{"compound": "Mn2Fe3Zn", "space_group": "P4/mmm", "method": "r2SCAN meta-GGA", "remark": "the magnetic order is undecided", "magnetic moment per atom [μB per atom]": 0.00}